First-principles data

When LaSiBO5 stillwellite (space group No. 144) is calculated with DFT-r2SCAN, the single-axis rms displacement u_rms (La, 298 K) is 0.069 angstrom, the single-axis rms displacement u_rms (Si, 298 K) is 0.061 angstrom, the single-axis rms displacement u_rms (B, 298 K) is 0.068 angstrom and the single-axis rms displacement u_rms (O, 298 K) is 0.085 angstrom.
We ran DFT-r2SCAN on sodium platinum oxide (Na2PtO2) (space group No. 71) and found that its electron Fröhlich parameter αe is 2.21, its stabilisation energy of the electron polaron is 102 meV, its electron-polaron mass m_pol is 1.5 m₀ and its mean longitudinal optical phonon energy is 46 meV.
We ran DFT-r2SCAN on lead zirconium oxide (PbZrO4) (space group No. 109) and found that its ωLO,max is 666 cm-1.
When chromium(II) fluoride (space group No. 14) (at a temperature of 300 K) is calculated with r²SCAN+U, the phonon thermal conductivity (κph) is 5.2 W/m·K, the kL (no isotope scattering) is 5.2 W/m·K, the lattice thermal conductivity at a crystallite size of 100 nm is 4.5 W/m·K, the lattice component of thermal diffusivity is 1.9 mm²/s, the heat capacity at constant volume (Cv) is 2.70 MJ/(m³ K) and the mode-heat-capacity-weighted average anharmonic linewidth as a percentage of frequency is 3.3.